According to optB86b-vdW on r²SCAN geometries, vacancy-mediated migration of cobalt in cubic scandium trialuminide (Pm-3m, No. 221) (on Al's site, paired with a vacancy of Al) (remark: not checked against measurements) has an Eb(solute–vacancy), with Eb > 0 for attraction of -0.12 eV.